Calculated properties

* monoclinic HfO2, Ti–F complex (Ti_Hf–F_O), charge -1, spin 1, on the O site with 3 Hf at a mean 2.08 Å, about C1 symmetry, nucleus: O with 3 Hf at 2.09 to 2.21 Å and 1 Ti at 2.24 Å, 2.24 Å from the atom with the most spin: PBEsol on HSE06 geometries Fermi contact hyperfine coupling a_iso of ¹⁷O 1.64 MHz, ¹⁷O anisotropic HFCC A_aniso (A∥ = A_iso + 2A_aniso) -1.55 MHz, nuclear quadrupole coupling constant of ¹⁷O 0.44 MHz, integrated spin magnetization in the atom's Voronoi volume 0.044 electrons
* hafnon (HfSiO4), Fe at the Hf position (Fe_Hf), charge +1, spin 7/2, about C1 symmetry, nucleus: O with 1 Si at 1.61 Å and 1 Hf at 2.20 Å, 2.43 Å from the atom with the most spin: r²SCAN on HSE06 geometries (remark: in a test radical the isotropic part was over 25% off the all-electron value) Fermi contact hyperfine coupling a_iso of ¹⁷O -14.1 MHz, ¹⁷O anisotropic HFCC A_aniso (A∥ = A_iso + 2A_aniso) -7.34 MHz
* cubic Y2O3 in No. 206, Zn at the Y position (Zn_Y), charge +1, spin 1, on the Y site with 6 O at a mean 2.28 Å, about C2 symmetry, nucleus: O with 4 Y at 2.24 to 2.38 Å, 2.8 Å from the atom with the most spin, mean of 2 alike: DD-PBE0 on HSE06 geometries (remark: a lower, rearranged state exists) Fermi contact hyperfine coupling a_iso of ¹⁷O -6.62 MHz, ¹⁷O anisotropic HFCC A_aniso (A∥ = A_iso + 2A_aniso) -5.76 MHz, integrated spin magnetization in the atom's Voronoi volume 0.065 electrons
* hexagonal La2O3, O–Zr complex (O_i–Zr_La), charge +2, spin 1/2, about C1 symmetry, nucleus: O with 4 La at 2.36 to 2.45 Å, 3.78 Å from the atom with the most spin: hybrid DFT (HSE06) Fermi contact hyperfine coupling a_iso of ¹⁷O -3.62 MHz, ¹⁷O anisotropic HFCC A_aniso (A∥ = A_iso + 2A_aniso) -3.80 MHz, nuclear quadrupole coupling constant of ¹⁷O -0.48 MHz, η_EFG 0.18, integrated spin magnetization in the atom's Voronoi volume 0.021 electrons, local s-channel spin population (PAW-sphere projection) 0.001 electrons